* tetragonal RbMg4SbBi2 [P4/mmm, tetragonal]: r²SCAN minimum optical phonon frequency ω_min at the Γ point (imaginary modes negative) 43.67 cm^-1
* tetragonal InVHf2 [P4/mmm, tetragonal]: PET-OMat-S (machine-learned potential) Voigt–Reuss–Hill shear modulus 44.47 GPa, Young's modulus E in the Hill approximation 116.8 GPa, C11 139.8 GPa, C12 97.41 GPa, C13 86.45 GPa, C33 125.0 GPa